DFT results

Calculations on PtGe2 (space group Pnnm) with DFT (r2SCAN) yield a density of 10.62 g/cm³, an energy above competing phases of 16 meV/atom, a cohesive energy of 4.79 eV/atom and a states at Fermi level of 0.34 per eV per atom.